First-principles data

a free-standing (101) film of 6 cation layers cut from polar orthorhombic (Pca21) ZrO2 (polar axis c, with 3 H2O taken up on each face and 1 × (H⁺ taken off on the positive face and H⁺ added on the negative face) per 37 Å² cell) was studied in r2SCAN+rVV10 (remark: not checked against measurements), where its mean cation–O bond length for 2-coordinate O on the positively polarized surface equals 2.01 Å and its average Bader charge on O atoms bonded to 2 cations at the positively polarized surface equals -1.28 e.